Formula  Symmetry  System  Functional  Remark  Result
gallium zinc oxide (amorphous, 1 Ga per 1 Zn)  -  O atom (neighbours Ga at 1.85 Å (which has 4 O), Ga at 2.00 Å (6 O), Zn at 2.04 Å (4 O), Zn at 2.18 Å (3 O); 2.87 Å from the defect) at an O vacancy (charge 0; the missing O was bonded to 1 Ga and 2 Zn; nearest metals Zn at 1.4 Å, Ga at 1.7 Å, Zn at 1.9 Å, Ga at 3.1 Å and Ga at 3.4 Å), smeared by 1 eV, energy axis anchored to the peak position measured for ZnO  r2SCAN with half a core hole  not checked against measurements; a learned potential made the glass  O K-edge XAS peak cross-section (1st of 2 peaks) 1.37 Mb; σ_peak (O K-edge, 2nd of 2 peaks) 1.10 Mb
wurtzite gallium mononitride  -  F-Si pair (F(i)–Si(Ga)), charge 0, Cs symmetry, local vibrational mode: the 2nd highest of 10 found about its light atoms  r²SCAN  further local modes may be missing  fractional contribution to the kinetic energy of the mode from one nitrogen atom located 2.33 Å from the defect fluorine 0.44; fractional contribution to the kinetic energy of the mode from one nitrogen atom located 2.34 Å from the defect fluorine 0.32; KE(defect F)/KE(mode) 0.10; fractional contribution to the kinetic energy of the mode from one nitrogen atom located 2.45 Å from the defect fluorine 0.02
elementary step cyclo[C(CHC)CHCHCHCH]_ads → cyclo[C(CHC)CCHCHCH]_ads + H_ads at the Al-terminated Ni2Al3(10-11) surface  -  -  RPBE//rev-vdW-DF2  not checked against measurements  reaction energy for separately adsorbed reactants and products 0.20 eV
amorphous phase of ZnSnO3  -  reaction Zn-O + H2O → Zn-OH + H-O of one molecule with one Zn-O bond, a single representative Zn–O bond, 2.06 Å, whose attacked Zn has 5 O nearest neighbours and whose leaving O has 2 Sn and 2 Zn at angles of 104°, 109° and 110° to it, with the molecule next to the bond prior to reaction  r2SCAN+rVV10  a learned potential made the glass; other bonds change too  distance between the attacked Zn and the leaving O 2.04 Å; Zn···O separation of the attacked centre and the guest molecule's O 2.10 Å; O–H distance (O from the molecule, H the transferred atom) 0.99 Å; separation between the departing oxygen and the hydrogen being transferred 3.27 Å
In-Ga-Zn oxide (amorphous, 2:1:2 metal atomic ratio)  -  O atom (bonded to 2 In and 1 Ga; to 1 In, 1 Ga and 1 Zn without the defect; 1.88 Å from the defect) at an O vacancy (charge +2; the missing O was bonded to 2 In and 1 Ga; nearest metals Ga at 2.0 Å, In at 2.2 Å, In at 2.5 Å, Ga at 3.3 Å and Zn at 3.6 Å)  LAK on r2SCAN geometries  such values missed their lab check; a learned potential made the glass; includes a lasting rearrangement of the glass  ¹⁷O NMR quadrupolar coupling parameter C_Q 5.04 MHz
diamond-cubic Ge  Fd-3m  W on Ge's site, at the measured lattice, charge -1, spin 1/2, about D2d symmetry, nucleus: Ge with 4 Ge at 2.45 Å, 8.01 Å from the atom with the most spin, mean of 4 alike  r2SCAN on HSE06 geometries  -  Voronoi spin population of the atom 0.002 electrons
SiH3N(CH3)2* → SiH2N(CH3)2* + H* on the Ni-terminated (100) surface of δ-Ni2Si (b < a < c setting) with 2.9 PF3/nm² preadsorbed  -  cell cross-section 1.05 nm^2  harmonic transition-state theory on r2SCAN+rVV10//rev-vdW-DF2  the same calculation in rev-vdW-DF2 missed its lab check on clean surfaces' barriers; the layer rearranges into a higher form than its reference, and a lower one may exist; an adsorbed state may be short-lived; it may split as it lands; may be too fast, as any rise to the separated fragments isn't counted  base-10 logarithm of the forward reaction rate constant in s⁻¹ at 200 °C 13.0; base-10 logarithm of the forward reaction rate constant in s⁻¹ at 300 °C 13.1; base-10 logarithm of the forward reaction rate constant in s⁻¹ at 400 °C 13.1
Si(110)/SiO2 interface  -  Si dangling bond (backed by three Si, a centre of the Pb family) with P in place of the Si near the interface, at a depth of 0.8 Å in the Si from interface 2  HISS  one site in one model; not checked against measurements  passivation reaction energy (negative if exothermic) exchanging atoms with black P and Si (Fermi level at mid-gap of Si) -1.53 eV
indium zinc oxide (amorphous, 5 In per 1 Zn)  -  In atom (bonded to 6 O; 3.75 Å from the defect) at an O vacancy holding one H (charge -1; as H on metal; the missing O was bonded to 3 In; nearest metals In at 1.7 Å, In at 1.9 Å, In at 2.3 Å, Zn at 3.0 Å and In at 3.8 Å)  LAK on r2SCAN geometries  such values missed their lab check, which had only other elements; a learned potential made the glass; it may ionize in a larger cell; metals trap two of the electrons, and in HSE06 such forms are almost never as stable as charge +1  nuclear quadrupole interaction constant C_Q(¹¹⁵In) 196 MHz
diamond cubic elemental silicon  No. 227  F-As pair (F(i)–As(Si)), total spin moment of 0 μB in the +2 charge state and 1 μB in the +1 charge state  r²SCAN  one charge is never the lowest (negative U); the pair isn't bound at some charges; this method missed its lab check  double donor level (+2/+1) above E_v 0.40 eV; double donor level (+2/+1) below E_c 0.37 eV
reaction of S(O)2(OH)(OOH) with GeH(OH)2(SiH3) in water to give H2SO4 and GeH(OH)2(OSiH3)  -  1 M undissociated species in pure water, implicit solvent only  PBE0-D3(BJ)/SMD//B3LYP-D4  checked against only a few measurements  reaction Gibbs energy Δ_rG at 25 °C -456.7 kJ mol⁻¹
amorphous phase of ZrSiO4  -  one Kr atom, at the transition state in the bottleneck of one simulation cell, centered 1.65 Å from the nearest atom of the unperturbed glass, shortest contact Kr···O 2.58 Å  r2SCAN+rVV10  a learned potential made the glass; bonds of the glass change; what the saddle joins is unconfirmed  maximum guest harmonic frequency in the frozen-host approximation 200 cm-1; guest harm. vib. freq. (2nd highest, glass fixed) 130 cm-1